{"formula": "polar orthorhombic HfO2", "sg": "Pca21, No. 29", "case": "Ti-F pair (Ti_Hf–F_O), charge 0, spin 1/2, on the O site with 3 Hf at a mean 2.10 Å, about C1 symmetry, nucleus: F with 1 Ti at 2.15 Å and 2 Hf at 2.26 to 2.27 Å, part of the defect, 2.15 Å from the atom with the most spin", "xc": "HSE06 hybrid DFT", "remark": "the electron may be partly the host's own; in a test radical the isotropic part was over 25% off the all-electron value", "¹⁹F principal hyperfine coupling constant (smallest in magnitude) [MHz]": -11.3, "¹⁹F hyperfine A-tensor eigenvalue with the second-largest absolute value [MHz]": -16.2, "principal value of A(¹⁹F) with the largest magnitude [MHz]": 18.5, "core-polarization contribution to the isotropic ¹⁹F hyperfine constant [MHz]": -2.44}
{"formula": "tetragonal ZrSiO4", "sg": "I41/amd, No. 141", "case": "N-F pair (N_O–F_O), charge +1, spin 1/2, about Cs symmetry, nucleus: F with 1 Si at 1.66 Å and 2 Zr at 2.34 to 2.61 Å, part of the defect, 2.61 Å from the atom with the most spin", "xc": "HSE06 hybrid DFT", "remark": "in a test radical the isotropic part was over 25% off the all-electron value", "¹⁹F principal hyperfine coupling constant (smallest in magnitude) [MHz]": -7.56, "¹⁹F hyperfine A-tensor eigenvalue with the second-largest absolute value [MHz]": -12.6, "principal value of A(¹⁹F) with the largest magnitude [MHz]": -16.3, "core-polarization contribution to the isotropic ¹⁹F hyperfine constant [MHz]": -0.05}